First-principles data

MoCo3Ge4 (R3) by r2SCAN => density of electronic states g(E) within roughly 0.4 eV on either side of the Fermi level 0.578 states/eV per atom, spin polarisation of the electronic states near the Fermi level -31.73 %, max. atomic spin moment ms 1.044 μ_B